monoclinic SnLiBr₃ in P2₁/m, monoclinic by HSE12s -> calculated direct gap Eg,dir 3.501 eV
tetragonal Rb₂Ca₂SbBi in P4mm, tetragonal, cell parameters taken from K₂Ca₂SbBi by WC -> calculated direct gap Eg,dir 1.405 eV
Y4Al3GaO12 in P-1 by HSE06 -> calculated direct gap Eg,dir 7.430 eV
tetragonal Bi₂ScO₄Br in P4/mmm, tetragonal by r2SCAN -> calculated direct gap Eg,dir 2.351 eV
RbTlPdF3Br in Pm, +2% biaxial strain in the (001) plane, other dimensions held by evGW0@r2SCAN -> calculated direct gap Eg,dir 4.751 eV
Na4AgI5 in Immm by HSE06 -> calculated direct gap Eg,dir 3.598 eV
monoclinic InSrClBr₂ in P2₁/m, monoclinic by HSE12s -> calculated direct gap Eg,dir 3.658 eV
PdP2O6 in Pmna by r2SCANh -> calculated direct gap Eg,dir 3.357 eV
GaAl5P5As in Cm, +1% biaxial strain in the (001) plane by PBEsol -> calculated direct gap Eg,dir 1.721 eV
hexagonal AuAgK₆O₂ in P-6m2, hexagonal by r2SCAN50 -> calculated direct gap Eg,dir 4.290 eV
monoclinic SnPdS₄ in C2/m, monoclinic by HSE06+D3(BJ) -> calculated direct gap Eg,dir 1.616 eV
cubic ordered Mg₀.₇₅Zn₀.₂₅O in Pm-3m, cubic, uniaxially strained by -3% along [111] by GW (G₀W₀@r2SCAN) -> calculated direct gap Eg,dir 5.981 eV
CsK2Sb in Fm-3m by PBEsol -> calculated direct gap Eg,dir 1.073 eV; vs measured: band gap = 1.0 eV (cubic, p-type photocathode)
SrBiAsO6 in P312, +2.4% biaxial strain in the (0001) plane by r2SCAN+D3(BJ) -> calculated direct gap Eg,dir 1.955 eV
Mg6GeO8 in Fm-3m, at 12 GPa by GW (G₀W₀@HSE06) -> calculated direct gap Eg,dir 8.108 eV
monoclinic MgP₄ in P2₁/c, monoclinic, external pressure of 2.5 GPa by M06-HF -> calculated direct gap Eg,dir 5.182 eV
rhombohedral Al₅In₂As₆Sb in R3m, rhombohedral by GW (G₀W₀@HSE06) (remark: doubtful) -> calculated direct gap Eg,dir 0.814 eV
tetragonal ZnLi₂Br₄ in P-42m, tetragonal by r2SCAN -> calculated direct gap Eg,dir 4.280 eV
monoclinic Ta₂ScLaO₈ in C2, monoclinic by SG4 -> calculated direct gap Eg,dir 3.705 eV
GaAl2As2P in I-4m2 by HSE06 -> calculated direct gap Eg,dir 2.210 eV
orthorhombic Be₃Cd₂S₃Se₂ in Imm2, orthorhombic by evGW0@PBEsol -> calculated direct gap Eg,dir 2.910 eV
Sn2HfSiO8 in Imm2 by evGW0@r2SCAN -> calculated direct gap Eg,dir 4.298 eV
orthorhombic Ga₃P₂As in Pmm2, orthorhombic by r2SCAN50 -> calculated direct gap Eg,dir 4.261 eV
rhombohedral SnPbSc₂O₆ in R3, rhombohedral, +2% equibiaxial strain in (0001) by DD-r2SCANH -> calculated direct gap Eg,dir 4.098 eV
monoclinic MgCd₂STe₂ in Cm, monoclinic by HSE06 -> calculated direct gap Eg,dir 1.877 eV
hexagonal CsICl₂ in P6₃/mmc, hexagonal by HSE06 -> calculated direct gap Eg,dir 3.604 eV
cubic diamond (C), -1.5% equibiaxial strain in (110) by HSEsol -> calculated direct gap Eg,dir 6.736 eV; vs measured: unstrained C (diamond, Fd-3m): smallest direct gap = 7.02 eV (single crystal, 295 K, reflectance)
tetragonal ZnCdGe₂As₄ in I-4, tetragonal by r2SCANh -> calculated direct gap Eg,dir 0.840 eV
rhombohedral In₄Ba₃O₉ in R-3, rhombohedral by r2SCAN+rVV10 -> calculated direct gap Eg,dir 2.297 eV
triclinic YCdRbBr₅Cl in P1, triclinic, ε = +2% along [001], all other strain components zero by AM05 -> calculated direct gap Eg,dir 3.343 eV
spinel Si₃N₄ by LDA -> calculated direct gap Eg,dir 3.350 eV; vs measured: band gap = 4.8 eV (c (cubic))
altaite (PbTe), uniaxially strained by +3.6% along [111] by DD-RSH-CAM -> calculated direct gap Eg,dir 0.993 eV; vs measured: unstrained PbTe (rocksalt, Fm-3m): smallest direct gap = 0.32 eV (300 K, direct)